DFT results

We ran optB88-vdW//rev-vdW-DF2 on HCl on Cl/Rh(211) at an Cl precoverage of 5.6 atoms/nm² (in-plane cell area 1.07 nm²) (remark: the same calculation in rev-vdW-DF2 missed its lab check on clean surfaces) and found that its chemisorption or physisorption energy (negative if bound) is -0.53 eV.

We ran r2SCAN ΔSCF on a complex of a Ta atom occupying a Hf lattice site and a vacancy on the Zr sublattice in ordered Hf0.5Zr0.5O2 (space group Pc) (polar orthorhombic phase, Hf and Zr in alternate (001) planes, charge -3, atom: O with 1 Ta at 1.83 Å and 1 Hf at 2.09 Å, 1.8 Å from the defect) (remark: such values missed their lab check) and found that its O 1s binding energy shift with respect to the corresponding site in the pristine bulk is -0.39 eV, its O 1s core-level shift with respect to the site-averaged pristine bulk value is -0.61 eV, its initial-state O 1s binding-energy shift with respect to the corresponding site in the pristine crystal is -0.21 eV and its ΔE_B(O 1s) due to final-state effects (vs. the same site in the pristine host) is -0.18 eV.

When Al(CH3)2Cl on Al-precovered (17.1 nm⁻²), Al-terminated Al3Ti(110) (in-plane cell area 1.4 nm²) is calculated with rev-vdW-DF2, the Bader charge on the adsorbate (net) is -0.27 e, the ΔΦ_ads is 0.10 eV and the highest harmonic wavenumber of the adsorbate is 2999 cm^-1.

We ran PBEsol on r2SCAN geometries on vacancy-mediated Ag diffusion in TaB2 (space group P6/mmm) (substituting for Ta, as a complex with a vacant Ta site) (remark: not checked against measurements) and found that its solute–vacancy binding energy (positive = attractive) is 0.11 eV.

When atomic I adsorbed on Ir(111) precovered with 2.5 Me-amd per nm² (1.61 nm² cell, Me-amd: N,N'-dimethylacetamidinate) is calculated with r2SCAN+rVV10//rev-vdW-DF2 (remark: the same calculation in rev-vdW-DF2 missed its lab check on clean surfaces), the chemisorption or physisorption energy (negative if bound) is -3.17 eV.

When a bilayer of α-In2Se3-type Al2Te3 (fourfold side down) in AbBcA AcCbA stacking (stacking listed bottom to top, anions in uppercase) is calculated with HSE06-D3(BJ) on r2SCAN+rVV10 geometries (remark: not checked against measurements; rough, as the gap is nearly or fully closed), the potential step ΔV (upper minus lower vacuum) is -2832.2 mV.

We ran r2SCAN with semicore states on a Ga atom (bonded to 4 O at 1.82 to 1.86 Å) in amorphous In-Ga oxide (In:Ga = 1:1) (defect-free, quenched sample 8) (remark: such values missed their lab check; a learned potential made the glass) and found that its ⁷¹Ga quadrupolar coupling constant C_Q is 18.3 MHz.

When an In atom (neighbours O at 2.09, 2.10, 2.14, 2.17 and 2.49 Å; nearest metal Zn at 3.22 Å; 1.8 Å from the defect) at an O vacancy (charge +2; the missing O was bonded to 3 In; nearest metals In at 1.8 Å, In at 2.4 Å, In at 2.5 Å, In at 3.2 Å and In at 3.3 Å) in amorphous In-Ga-Zn-O (In:Ga:Zn = 10:1:1) is calculated with r2SCAN ΔSCF (remark: not checked against measurements; a learned potential made the glass; without the cell's charged background, about 0.2 eV higher per unit of positive charge), the In 3d XPS binding energy shift vs. the mean over In atoms in the defect-free film is 0.62 eV.